RPBE on rescaled PBEsol geometries gives cobalt as a solute on the (111) face of Cu in Fm-3m (top-layer Co_Cu substitution at the foot of the A step, unreconstructed (557) vicinal with 12.4 Å wide terraces, 1 Co per 7.6 Å of step) a Co magnetic moment of 1.7 Bohr magnetons.
RPBE on r2SCAN geometries predicts that Co on Nb's site in NbSi2 in P6222 has a Co magnetic moment of 0 Bohr magnetons.
r²SCAN gives Co dopant at an Zr lattice site, cation-plane coherent TB on (111), in ZrN in Fm-3m a magnetic moment of Co at the site nearest the fault plane of 1.44 Bohr magnetons and a m_Co away from the fault (bulk-like site) of 1.99 Bohr magnetons.
LDA on rescaled PBEsol geometries predicts that the solute Co on the (111) surface of Pt in Fm-3m (unreconstructed, with the B step (close-packed, with a triangular microfacet), on the vicinal (332) surface with terraces 12.8 Å wide, one Co per 8.3 Å of step, with Co as an adatom on the terrace, in an fcc hollow) has a Co magnetic moment of 2.0 Bohr magnetons.
r²SCAN predicts that interstitial Co diffusion in HfB2 in P6/mmm has a μ(Co) in the lowest-energy state of 0 Bohr magnetons, a relaxation volume in the lowest-energy state of 21.2 Å³ and a shortest Co-B distance in the lowest-energy state of 1.92 Å.
RPBE on r2SCAN geometries gives Co migration by the vacancy mechanism in RhAl in Pm-3m (on Rh's site, paired with a vacancy of Rh) a μ(Co) in the lowest-energy state of 0 Bohr magnetons.